DFT results

Within ωB97M-V//r2SCAN+rVV10, iPrOH adsorbed on GaN(0001), with OH on three in four of the top Ga atoms and H2O on the rest (adsorbed as the whole molecule, 0.95 per square nanometre) (remark: not checked against measurements; the slab has an unscreened polarization field; the surface is metastable, as it has a lower form) is found to have an adsorption energy (negative if bound) of -0.82 eV.
A C atom (bonded to 3 H and N; one of 4 alike) of intact adsorbed Hf(NEtMe)4 on clean Si(100)-p(2×2) with buckled dimers (surface concentration Γ = 0.42 nm⁻²) was studied in r2SCAN ΔSCF on r2SCAN+rVV10 geometries (remark: its lab check passed, but had no case like this), where its core-level C 1s binding energy (from the vacuum level of the adsorbate-free surface, calibrated to one measured line) equals 290.89 eV.
A C atom (bonded to H and 3 F) of intact adsorbed CHF3 on fluorinated m-HfO2(-111) slab with 18.3 F atoms per nm² of surface (surface concentration Γ = 0.76 nm⁻²) was studied in r2SCAN+rVV10 (remark: the surface is metastable, as it has a lower form), where its bond length C-H equals 1.09 Å, its shortest bond length C-F equals 1.32 Å, its longest bond length C-F equals 1.39 Å and its height above the adsorbate-free surface's top heavy atom equals 1.4 Å.
Within r2SCAN, an As substitutional neighboring an As substitutional (AsGe–AsGe) in diamond-cubic Ge [Fd-3m] (minimum-energy configuration at every charge state) is found to have a lowest principal value of the elastic dipole (positive if it expands the crystal) (charge 0) of 0.7 eV, a middle principal value of the elastic dipole (positive if it expands the crystal) (charge 0) of 0.7 eV and a highest principal value of the elastic dipole (positive if it expands the crystal) (charge 0) of 7.3 eV.
Interstitial Ag in alpha-Al2O3 [R-3c] (charge +2, spin 1/2, about Ci symmetry, nucleus: Al with 6 O at 1.79 to 2.10 Å, 2.3 Å from the atom with the most spin, mean of 2 alike) was studied in r2SCAN on HSE06 geometries (remark: the isotropic part lacks core polarization), where its isotropic ²⁷Al hyperfine coupling a equals -8.83 MHz and its axial ²⁷Al hyperfine coupling b (A∥ = a + 2b) equals -0.33 MHz.
Ir(CO)3* on CH3C-precovered Ir(111), 6.2 CH3C nm⁻² (simulation cell of 1.61 nm² in the surface plane) was studied in RPBE//rev-vdW-DF2 (remark: the same calculation in rev-vdW-DF2 missed its lab check on clean surfaces; the clean surface's cell may differ in width), where its change in adsorption energy from the clean surface (positive if weaker) equals 1.85 eV.
Within one-shot HSE06 on r2SCAN+rVV10 orbitals and geometries, a freestanding Hf0.5Zr0.5O2 membrane with (100) faces and 6 cation layers, derived from the centrosymmetric Pbcn polymorph (indices based on a 4.9 × 5.7 × 5.2 Å unit cell, alternating Hf/Zr layers, 1 NH substituted for O per 30 Å² on each side) (remark: not checked against measurements; it may have no barrier to the lower form; only metastable) is found to have a surface energy (mean of both faces, relative to the crystal and free NH3 and H2O at 0 K) of 2.50 J/m² and an energy relative to the bulk monoclinic (P21/c) phase and free NH3 and H2O at 0 K of 853.1 meV per cation.
Within HSE06, a Si vacancy near the interface of Al2O3 on the (0001) face of 4H-SiC (3.3 Å into 4H-SiC from interface 1 (Si face, (0001), 4H-SiC/Al2O3), site bonded to 4 C) (remark: one site in one model; the defect moves or rebonds away from this site; this method missed its lab check) is found to have a transition level above valence band of amorphous Al2O3 (+1/-1) of 3.65 eV and a transition level below conduction band of amorphous Al2O3 (+1/-1) of 1.78 eV.
Within r2SCAN ΔSCF, P at the S position neighboring a vacant Mo site (PS–VMo) in 2H-MoS2 [P6_3/mmc] (2H polytype, at the measured lattice, charge -3, atom: S with 1 P at 2.08 Å and 2 Mo at 2.42 Å, 1.9 Å from the defect) (remark: such values missed their lab check, which had only other elements) is found to have a final-state (screening) part of the S 2p shift (relative to the perfect crystal) of 0.07 eV.
Within HSE06, Fe at the In position (FeIn) in zinc-blende InP [F-43m] (minimum-energy configuration at every charge state) is found to have an isotropic principal value of the elastic dipole (positive if it expands the crystal) (charge 0) of -5.2 eV.
H interstitial at the Σ5 (310)[001] symmetric tilt GB in fcc Cu (uniaxial tensile strain along the GB normal at 0 K with fixed transverse dimensions, one hydrogen atom per 0.20 nm² of GB, bicrystal of 40 sites, 3.6 Å wide at its narrowest, 12 Å between GBs) was studied in r2SCAN (remark: not checked against measurements; usually a few % past an instability), where its ideal tensile strength (the highest normal stress) equals 15.3 GPa.
Within r2SCAN+rVV10//rev-vdW-DF2, the reaction hfac* → CF2C(O)CHC(CF3)O* + F* on Al/Cu-terminated θ-CuAl2(101) (hfac: hexafluoroacetylacetonate) (remark: the same calculation in rev-vdW-DF2 missed its lab check; the surface itself rearranges) is found to have an activation barrier from the adsorbed reactant of 0.29 eV.
cobalt–ligand bond scission Co(CH3N(CH3)CH2CHN(CH3)CH3)Cl2* → CoCl2* + CH3N(CH3)CH2CHN(CH3)CH3* on Co/Si-terminated CoSi2(110) was studied in optB88-vdW//rev-vdW-DF2 (remark: the same calculation in rev-vdW-DF2 missed its lab check; the barrier may be too low, as DFT didn't follow the whole path), where its activation barrier from the adsorbed reactant equals 0.44 eV.
Vacancy-mediated migration of Fe in TaC [Fm-3m] (occupying the Ta lattice site, associated with a missing Ta atom) was studied in RPBE on r2SCAN geometries, where its magnetic moment of Fe (in the lowest state) equals 2.68 μB.
Within r2SCAN+rVV10, the band of the Al-O stretch of OH bonded to Al and In (one mode per cell) at the reacting site before the step O-AlCl2* + H2O → O-AlCl(OH)* + HCl (earlier: AlCl3 monomer binds at O-H and loses Cl as HCl) on amorphous InGaZnO4 with 6.9 OH per nm² (1.2 nm² cell) (remark: such values missed their lab check in r2SCAN+rVV10; one small patch, and a learned potential made the glass) is found to have a harmonic wavenumber of 695 cm-1 and a harmonic wavenumber with D in place of H of 695 cm-1.
the product complex of the gas-phase silylation Co(tmeda)Cl2 + SiH2Cl2 → Co(SiHCl2)(tmeda)Cl + HCl (quartet; tmeda: tetramethylethylenediamine) was studied in ωB97X-D3(BJ), where its Co-Cl distance (bond that the reaction breaks) equals 3.54 Å, its Co-Cl Mayer bond order (bond that the reaction breaks) equals 0.08, its H-Si distance (bond that the reaction breaks) equals 3.82 Å, its H-Si Mayer bond order (bond that the reaction breaks) equals 0.00, its Co-Si distance (bond that the reaction forms) equals 2.38 Å and its Co-Si Mayer bond order (bond that the reaction forms) equals 0.89.